DFT results

| Compound | Symmetry | Case | Theory | Remark | Result |
|---|---|---|---|---|---|
| tetragonal AlTiN$_{2}$ | No. 141 | I trapped at a vacancy of Al, I next to 6 N and 1 Ti, one Ti atom moved from its own site to a site of Al | r²SCAN | - | Bader charge on I 0.90 e; volume of the I atom's Bader basin 15.3 Å3 |
| cubic ruthenium metal (Ru) | No. 225 | shear plane (001), shear direction [100], remaining stresses zero | r²SCAN | - | shear-induced dilatation at 1.4% shear strain 0.0 %; shear-induced dilatation at 3.5% shear strain 0.1 % |
| (41$\bar{5}$3) twin in WC-type TaN | - | - | PBEsol | not checked against measurements; a lower structure may exist; the cut leaves faces that lie above the crystal's plain ones | work of separation (W$_{sep}$) 4.20 J/m^2 |
| HfO$_{2}$($\bar{1}$11) (monoclinic, hydroxylated, 2.3 terminal OH + 2.3 bridging OH + 2.3 H$_{2}$O per nm²) | - | C atom (bonded to 2 O and C) of intact adsorbed acetic acid, adsorbed at an areal density of 0.76/nm² | r2SCAN ΔSCF on r2SCAN+rVV10 geometries | not checked against measurements; at best metastable, as a reacted form is lower; less sure, as electrons probably drifted into a level that the hole pulls down | C 1s binding energy shift relative to C bonded to 2 O and C in gas-phase AcOH -1.11 eV; relaxation contribution to the C 1s chemical shift, referenced to carbon bonded to 2 O and one C in the free AcOH molecule -1.88 eV |